Within r2SCAN+rVV10, Sm2Rh2Cu (space group Immm) is found to have a plasma frequency ωp along a of 4.56 eV, a b-axis plasma frequency of 3.57 eV, an ωp,c of 4.02 eV and a ħω_p (largest principal component) of 4.56 eV.